First-principles data

Crystal & Space group & System & Functional & Remark & Result \\
\hline
Cl/Al(100) at a coverage of 12.6 atoms/nm² & - & recoil ejection of AlCl from the surface, kick along the outward normal to the group fragment of 1 Al and 1 Cl as a whole with ligands that it shared with its neighbours, which has 4 Al-Al and 1 Cl-Al bonds to the surface and whose Al lies 3.74 Å below the highest atom, 1.27 nm² cell at 0 K, one trajectory after a recoil of 5.922 eV & r²SCAN molecular dynamics & - & kinetic energy of the fragment of 1 Al and 1 Cl along the normal (at 13.66 fs) 5.03 eV; kinetic energy of the fragment of 1 Al and 1 Cl along the normal (at 27.33 fs) 3.91 eV; kinetic energy of the fragment of 1 Al and 1 Cl along the normal (at 40.22 fs) 3.27 eV; kinetic energy of the fragment of 1 Al and 1 Cl along the normal (at 59.1 fs) 2.71 eV; kinetic energy of the fragment of 1 Al and 1 Cl along the normal (at 74.43 fs) 2.43 eV; kinetic energy of the fragment of 1 Al and 1 Cl along the normal (at 94.52 fs) 2.15 eV \\
SiH3SiH2SiH2 adsorbed on Ni-terminated δ-Ni2Si(100) (axes b < a < c) precovered with 22.9 Ni per nm² & - & 1.05 nm² cell & r²SCAN+rVV10//rev-vdW-DF2 & the same calculation in rev-vdW-DF2 missed its lab check on clean surfaces; may include the slab's own magnetism; an adsorbate has partly split & ΔΔE_ads vs. clean surface (positive = weaker binding) 1.31 eV \\
Al3Ti & I4/mmm & antisite disorder, D022 structure, long-range order parameter 0.75, where 1 is ordered and 0 random, begun with parallel moments & DFT-PBEsol & relaxed without spin & root-mean-square displacement of atoms from their ideal lattice positions 0.06 angstrom; largest principal strain against the perfect crystal at equal volume, in any cell, uncertain by up to 2 points 2.8 % \\
RuTi & Pm$\bar{3}$m & Cd$_{Ti}$ & DFT-r2SCAN & - & q$_{Bader}$(Cd) 0.05 e; μ(Cd) 0 μ_B; relaxation volume ΔV$_{rel}$ 3.4 Å3; minimum Cd-Ru distance 2.74 angstrom; minimum Cd-Ti distance 3.02 angstrom \\
amorphous In-Zn oxide (In:Zn = 1:5) & - & O atom (neighbours Zn at 1.99 Å (which has 4 O), Zn at 2.02 Å (4 O), Zn at 2.02 Å (4 O), In at 2.21 Å (5 O); 2.44 Å from the defect) at an O vacancy (charge +2; the missing O was bonded to 2 In and 2 Zn; nearest metals Zn at 2.0 Å, In at 2.4 Å, Zn at 2.6 Å, In at 2.9 Å and Zn at 3.3 Å), 1 eV broadening, energy scale calibrated to ZnO's measured peak & LAK with a full core hole on r²SCAN geometries & not checked against measurements; a learned potential made the glass & O K-edge σ$_{abs}$ at peak 1 of 4 0.65 Mb; cross section at the 2nd of 4 maxima in the O K-edge NEXAFS 0.80 Mb; O K-edge NEXAFS cross section at the 3rd of 4 maxima 0.69 Mb; O K-edge absorption cross section at the 4th of 4 peaks 0.43 Mb \\
tetragonal (P42/nmc) phase of ZrO$_2$ doped with La on 12.5% of cation sites, with 3.12% of the O sites vacant for charge compensation & - & coherent with the (001) plane of the polar phase at 0% biaxial strain, in its own most stable orientation, one SQS supercell (Zr$_{28}$La$_4$O$_{62}$) & r²SCAN+rVV10 & this method missed its lab check; the polar phase is strongly distorted & relative energy (polar Pca2_1 film = 0) -27.7 meV per formula unit \\
hydroxylated anatase TiO2(001), with 4.7 terminal OH per nm² & - & C atom (in C6H15O3Ti; bonded to 3 H and C; one of 3 alike) of the adsorbed product of the step O-H* + Ti(OEt)4 → O-Ti(OEt)3* + EtOH, coverage 0.78 per nm² & r²SCAN ΔSCF on r²SCAN+rVV10 geometries & its lab check passed, but had no case like this; the real surface's full reconstruction is left out; the product may have lower forms & BE(C 1s) relative to E$_{vac}$ of the surface prior to adsorption (single-line experimental calibration) 290.25 eV \\
tungsten (W) & Im$\bar{3}$m & Cu randomly substituted for W, concentration of 3.0 per 100 host sites & DFT-PBEsol & - & shortest Cu–Cu distance 2.59 angstrom; d$_{min}$(Cu–W) 2.67 angstrom; shortest W–W distance 2.67 angstrom \\
initially bare CoSi2(111), ending in a Si-Co-Si trilayer, after adsorbing 3.6 Cl per nm² & - & 1.10 nm² cell & r²SCAN+rVV10 & - & number of severed backbonds in the slab cell 0 \\
platinum dialuminide (PtAl$_2$) & Fm$\bar{3}$m & zirconium diffusion via vacancies, substitutional on the Al site, paired with V_Al & PBEsol on r²SCAN geometries & not checked against measurements & E$_b$(solute–vacancy), with E$_b$ > 0 for attraction 0.20 eV \\
an α-In2Se3-type monolayer of GaInSe2Te (Se-Ga-Te-In-Se from the bottom) & - & relaxed from a polar start, fourfold metal below and sixfold above & HSE06 on r²SCAN+rVV10 geometries & not checked against measurements; rough, as the gap is nearly or fully closed; another form is lower than the polar one & vertical 2D polarization (up is positive) -10.30 pC/m; step in the planar-averaged electrostatic potential, upper vacuum minus lower -1.163 V \\
m-HfO$_2$(001), aminated, with bridging NH$_2$ and bridging OH densities of 3.8 and 3.8 per nm² respectively & - & gain peak (mostly the O-H stretch of hydrogen-bonded OH bonded to two Hf and Mo) in the infrared difference spectrum (after less before, reacting groups only, field normal to the surface, 20 cm-1 line width) of the step N-H* + MoO2Cl2 → N-MoO2Cl* + HCl, computational cell 1.1 nm² in area & r²SCAN+rVV10 & not checked against measurements; the product may have lower forms & infrared intensity per cell of a single line as high as the gain peak 3.2 km/mol \\